Computed values

crystal & symmetry & theory & result \\
\hline
Mn$_4$ZnO$_5$ & #82 & HSE06 & net moment 0.00 μB/atom \\
PdNi$_2$Fe$_2$As$_4$ & #8 & r²SCAN+rVV10 & volume 15.0 Å³/atom \\